Crystal; Space group; Case; Method; Remark; Highest Γ-point phonon frequency [1/cm]
CaMg₂NSb; P4/mmm, tetragonal; -; DFT (PBEsol); without LO-TO splitting; 407
Ta₂MoAu; Fm-3m, cubic; -; DFT (PBEsol); without LO-TO splitting; 198
MnFe₂Co₃; P4/mmm, tetragonal; +2.4% biaxial strain parallel to (110), zero out-of-plane strain; MACE-MPA-0 (machine-learned potential); without LO-TO splitting; 244
Pd₂Zn₃; P-3m1, trigonal; -; HSE03; without LO-TO splitting; 212
silver cadmium iodide; I-42m, tetragonal; -; r2SCAN+D4; without LO-TO splitting; 144
cubic Laves phase NbCr₂; -; -; DFT (r2SCAN); without LO-TO splitting; 408
cubic perovskite BaFeO₃; -; -; DFT (r2SCAN); without LO-TO splitting; 449
Hf₂Mn₃Ir; R-3m, rhombohedral; -1% isotropic strain within the (11-20) plane; DFT (r2SCAN); "not the ground state; without LO-TO splitting"; 372